Calculated properties

h-boron nitride [No. 194], +1.5% biaxial strain in the (0001) plane; non-SCC DFTB+LJ (tight binding); me*: 0.61 m_0
Sc2O2S [P63/mmc], +1.5% uniaxial strain along [1-100]; revPBE; me*: 0.82 m_0